DFT results

At the HSE level, a neutral Sn_S center in a sheet of SnS2 (stannic sulfide) (36-atom supercell) (remark: doubtful) shows a conduction band minimum below the vacuum level of 4.74 eV.

At the r2SCAN+D3(BJ) level, the (11-20) surface of Al2PSb [R3m] (10.3 Å film) shows a conduction band minimum below the vacuum level of 4.44 eV.

According to GGA-PBE, L12 lanthanum tristannide [#221] (remark: doubtful) has a mean Fermi speed of 5.940 10⁵ m/s.

At the GGA-PBEsol level, the (11-20) trigonal InTiAs2 surface [#156] (8.4 Å slab) (remark: doubtful: it includes the strain energy of another functional's geometry) shows an E_surf of 0.24 J/m².

According to optB88-vdW, the (10-10) trigonal Au5CuSn6 surface [#164] (7.6 Å slab) has a vacuum work function of 4.24 eV.

At the GGA-PBEsol level, a N_O center (6-fold site) in tetragonal strontium nickel tungstate (site fraction 1/18) (remark: doubtful) shows an energy of substitution of 3.87 eV.

According to r2SCAN+rVV10, a 2D form of trigonal Sn3GeSe8 [#164] (2-layer) has a conduction band minimum below the vacuum level of 5.66 eV.

At the LDA level, the (010) facet of monoclinic Al2Se3 (dialuminum triselenide) [#9] (10.0 Å slab) (remark: doubtful: it includes the strain energy of another functional's geometry) shows an E_surf of 0.49 J/m².

According to GGA-PBE, a neutral V_Sb center in zinc-blende indium monoantimonide (32-atom cell, In-rich growth conditions) has an E_f of 1.93 eV.

At the r²SCAN level, the (11-20) surface of NbWCN [P3m1] (8.7 Å film) shows a vacuum work function of 4.39 eV.

At the PBE+D3(BJ) level, a neutral S_W center (site 2 of 4) in trigonal W4SSe7 [#156] (36-atom supercell, referenced to the pure elements) shows an E_f of 4.68 eV.

According to PBE+D3(BJ), NbWS2Se2 [P3m1] (remark: doubtful) has an average DOS within approximately ±0.4 eV of the Fermi level of 0.384 states/eV per atom.

At the HSE06@PBE level, a Br_Cl center in orthorhombic calcium dichloride [#58] (site fraction 1/16) shows a theoretical largest energy gap near the Fermi level of 6.725 eV and a theoretical E_gap (HOMO-LUMO) of 6.725 eV. In experiments on undoped CaCl2 (Pnnm), the band gap is 10.5 eV (single crystal, XPS and quantum yield).

According to LDA, trigonal Ge3C [#156] has a ΔE_f of 0.58 eV/atom.

According to RPBE, ScTaRu2Si2 [Pmn21] has a theoretical band gap of 0.00 eV.

According to PW91, a Pt_Mn center in orthorhombic Li3MnO2F2 [#65] (site fraction 1/4) has a theoretical E_gap (HOMO-LUMO) of 0.360 eV.

According to RPBE, a P_O center (site 3 of 3) in tetragonal Mg3ZnO4 [#123] (doped at 1 in 16, biaxially strained by +1.6% in the (001) plane) (remark: doubtful: the moment doesn't fit the electron count, so bands are partly filled on this k-mesh) has a net spin magnetic moment per cell of 0.848 Bohr magnetons and a largest atomic spin magnetic moment of 0.192 Bohr magnetons.

According to GGA-PBE, a neutral V_Mo center (site 3 of 3) in orthorhombic WMo3S8 [#25] (24-atom supercell, referenced to the pure elements) (remark: doubtful: it includes the strain energy of another functional's geometry) has an E_f of 6.61 eV.

At the r²SCAN level, a Zn_Na center in monoclinic NaFeO2 (sodium ferrite) [#12] (site fraction 1/8) (remark: doubtful: it includes the strain energy of another functional's geometry) shows an energy of substitution of 1.51 eV.

At the GGA-PBE level, the (100) monoclinic HfZrAu4 surface [#12] (8.7 Å slab) shows a theoretical band gap of 0.00 eV.

At the SevenNet-l3i5+D3(BJ) (machine-learned potential) level, a C_N center (next to 4 Ge) in rhombohedral SnGe5N8 [#166] (site fraction 1/16) shows an energy of substitution of 2.06 eV.

At the r²SCAN level, trigonal PbSi5C6 [#156] shows a theoretical largest energy gap near the Fermi level of 0.378 eV and a theoretical E_gap (HOMO-LUMO) of 0.378 eV.

At the GGA-PBE level, monoclinic HfTi2WSi8 [#6] shows an average DOS within approximately ±0.4 eV of the Fermi level of 0.406 states/eV per atom.

According to GGA-PBEsol, cubic CrReO4 [#215] has a longitudinal sound speed in the polycrystalline material of 4.080 km/s, a transverse elastic wave velocity in the polycrystal of 1.518 km/s and a θ_D from elastic constants of 215.8 K.

According to EAM (force field), monoclinic FeMo2Ni2 [#12] (remark: not the ground state) has a bulk modulus K of 152 GPa.

According to r²SCAN, a neutral Ir vacancy in C15 YIr2 [Fd-3m] (24-atom cell) has an average DOS within approximately ±0.4 eV of the Fermi level of 0.683 states/eV per atom.

According to GGA-PBEsol, the (110) CsCl-type nickel monoaluminide surface (10.1 Å slab) has a theoretical band gap of 0.00 eV. As measured, bulk NiAl (CsCl structure, Pm-3m) has a band gap of 0 eV (metallic, no gap).

According to non-SCC DFTB (tight binding), the (100) surface of stishovite (SiO2) [P42/mnm] (8.4 Å film) has an E_surf of 0.87 J/m². In the lab, SiO2 (amorphous) shows a mean surface energy of 0.27 J/m² (surface enthalpy).

According to PBE+D3(BJ), In3P2As [C2221] has a ΔE_f of -0.19 eV/atom.

According to GGA-PBEsol, the (0001) β-tritin tetranitride surface [#176] (3.4 Å slab) has an average distance from each atom to its closest neighbor of 2.016 angstrom, a vertical distance between the film's topmost and bottommost nuclei of 3.026 angstrom and a shortest interatomic distance d_min of 2.002 angstrom.

According to r²SCAN, a neutral V_Ti center (6-fold site) in rhombohedral NaBiTi2O6 (BNT) [#146] (30-atom supercell) has an average outward breathing displacement of the defect's nearest neighbours of 0.275 angstrom and a maximum host-atom displacement of 0.612 angstrom.

According to GGA-PBEsol, a (110) film of InTe (about 13 Å thick, with Ga for the outermost In) has a theoretical band gap of 0.00 eV.